First-principles data

WRh4Pt4 (space group I4/mmm), (110) surface, 11.5 Å film by DFT-r2SCAN → density of states within about 0.2 eV of the Fermi level 0.972 states/eV per atom